First-principles data

Calculations on YFeO3(110) [Pnma] on a Si2N2O(110) [Cmc2_1] substrate with r²SCAN+rVV10 with HSE06 band edges yield a VBO (YFeO3 relative to Si2N2O) of -0.53 eV and a CBO (YFeO3 relative to Si2N2O) of -3.55 eV.
Calculations on monolayer GaGeTe stacked on monolayer HfSeS with r²SCAN+rVV10 yield an interlayer binding energy of 13.35 meV Å⁻², an interfacial distance of 3.529 angstrom and an interface dipole barrier of -0.14 eV.
With r²SCAN+rVV10 with HSE06 band edges, we obtain for PbSe(110) [Fm-3m] on a SrO(100) [Fm-3m] substrate a VBO (PbSe relative to SrO) of 1.52 eV.
With r²SCAN+rVV10, we obtain for Ni(001) on Zr-ended SrZrO3(101) (orthorhombic perovskite structure) a film–substrate separation of 1.66 angstrom.
Calculations on BeSiN2(100) [Pna2_1] on a Te2O5(10-1) [P2_1] substrate with r²SCAN+rVV10 with HSE06 band edges yield a VBO (BeSiN2 relative to Te2O5) of 0.72 eV and a CBO (BeSiN2 relative to Te2O5) of 3.89 eV.
With r²SCAN+rVV10 with HSE06 band edges, we obtain for the Cu(001)/LiCl(001) (rock salt structure) interface an electron Schottky barrier of 3.70 eV.
With r²SCAN+rVV10, we obtain for BaSnF6(10-10) [R-3] grown on BaTe(100) [Fm-3m] a work of separation of 0.37 J m⁻², a shortest interatomic distance across the interface of 2.67 angstrom and a potential step due to the interface dipole of 0.05 eV.
With r²SCAN+rVV10 with HSE06 band edges, we obtain for ScPdSb(100) [F-43m] covered by Cr3C2(001) [Pnma] (remark: this method failed a lab check: a barrier's change between two metals on one substrate) an electron Schottky barrier of 0.49 eV and a hole Schottky barrier of -0.09 eV.
With r²SCAN+rVV10 with HSE06 band edges, we obtain for P-3m1 AgScSe2(10-10) on Fm-3m CaF2(111) a VBO (AgScSe2 relative to CaF2) of 5.31 eV and a CBO (AgScSe2 relative to CaF2) of -2.83 eV.
Calculations on TaRu(101) [P4/mmm] grown on YAg(110) [Pm-3m] with r²SCAN+rVV10 yield a work of separation of 3.12 J m⁻², a shortest interatomic distance across the interface of 2.88 angstrom and a work function difference (TaRu minus YAg) of 1.23 eV.
Calculations on TaB2(10-11) [P6/mmm] grown on Nb3B4(001) [Immm] with r²SCAN+rVV10 yield a work of separation of 3.93 J m⁻², a shortest interatomic distance across the interface of 2.24 angstrom and a work function difference (TaB2 minus Nb3B4) of 0.44 eV.
Calculations on the VZn3–4H-SiC(0001) interface with DFT-r2SCAN yield a specific interfacial energy of 1.59 J m⁻².